First-principles data

Crystal, Space group, Theory, L* value, Color coordinate a*, b* (CIELAB color), "CIE 1976 a,b chroma"
Nb2Mn, "I4/mmm, tetragonal", r2SCAN, 85, -1, 1, 1